DFT results

Q: What does HSE06+rVV10 on r2SCAN+rVV10 geometries give for one Au atom on free-standing pristine monolayer 1H-MoS2, at 4% biaxial tension (where it lands, in a periodic sheet of 81 atoms)?
A: The highest filled level relative to the vacuum (on the atom's side) is -5.21 eV and the lowest empty level relative to the vacuum (on the atom's side) is -5.00 eV.

Q: What does r2SCAN+rVV10 give for single Hf atom on unsupported 1H-phase MoSe2 monolayer with a Mo vacancy and three of the Se atoms bonded to it also missing, cut from the upper face (adatom arriving from the upper side, at its relaxed position, 77-atom periodic layer)?
A: The highest filled level relative to the vacuum (on the atom's side) is -5.52 eV and the lowest empty level relative to the vacuum (on the atom's side) is -5.15 eV.

Task: estimate the r2SCAN+rVV10 result for one platinum atom on an unsupported, defect-free monolayer of 1H-WSe2 (adatom binding site, substrate supercell of 81 atoms).
Answer: highest filled level relative to the vacuum (on the atom's side) -5.25 eV and lowest empty level relative to the vacuum (on the atom's side) -3.68 eV

Task: estimate the HSE06+rVV10 on r2SCAN+rVV10 geometries result for one W atom on free-standing pristine monolayer h-BN, at 4% biaxial tension (where it lands, in a periodic sheet of 72 atoms).
Answer: highest filled level relative to the vacuum (on the atom's side) -4.30 eV and lowest empty level relative to the vacuum (on the atom's side) -2.33 eV